Simulation summary

Formula & Symmetry & System & Theory & Remark & Formation energy [eV] \\
\hline
Sn$_5$Mg & P-62m & point defect Sn$_{Mg}^{0}$, 36-atom cell, Mg-rich & r²SCAN & - & 0.33 \\
Ca3TaNb3N8 & R-3m & neutral Ca vacancy, 30-atom cell, from the pure elements & r²SCAN & - & 2.89 \\
LaKGeS$_4$ & P2$_1$ & point defect V$_{Ge}^{0}$, 28-atom cell, from the pure elements & mBEEF & doubtful: it includes the strain energy of another functional's geometry & 3.62 \\
ZnSr$_2$Ba & C2/m & point defect O$_{i}^{0}$, 32-atom cell, from the pure elements & r²SCAN & - & -5.36 \\